Q: What does PBEsol on rescaled r²SCAN geometries (VASP) give for Ca on Au's site at the coherent twin boundary on (111) in Au in Fm-3m (relative to its site in the bulk) (remark: not checked against measurements)?
A: The site energy ΔE in a hexagonal (ABA) stacking environment, 0.0 Å from the central plane of the planar defect is -0.010 eV and the E_seg (cubic stacking, 2.4 Å from the fault midplane) is -0.019 eV.